Formula & System & Functional & Remark & Result \\
\hline
interstitial-type H defect near the boundary of non-crystalline HfO2 on non-crystalline InGaZn4O7 & within amorphous InGaZn4O7, 5.8 Å off interface 1, attached to 1 O in charge state q = +1, to 1 In in charge state q = -1 & HSE06 & one site in one model; one charge is only metastable; the glass itself may hold the carrier; this method missed its lab check & transition level above valence band of amorphous InGaZn4O7 (+1/-1) 3.18 eV; transition level below conduction band of amorphous InGaZn4O7 (+1/-1) -0.71 eV; transition level above valence band of amorphous HfO2 (+1/-1) 2.87 eV; transition level below conduction band of amorphous HfO2 (+1/-1) 2.68 eV \\
O vacancy near the amorphous Al2O3/amorphous InGaZn4O7 interface & at a depth of 2.2 Å in amorphous InGaZn4O7 from interface 1, 4-fold coordinated by Zn & HSE06 & one site in one model; the glass itself may hold the carrier; a lower structure may be missing; this method missed its lab check & transition level above valence band of amorphous InGaZn4O7 (+2/0) 1.93 eV; transition level below conduction band of amorphous InGaZn4O7 (+2/0) 0.55 eV; transition level above valence band of amorphous Al2O3 (+2/0) 1.72 eV; transition level below conduction band of amorphous Al2O3 (+2/0) 3.72 eV \\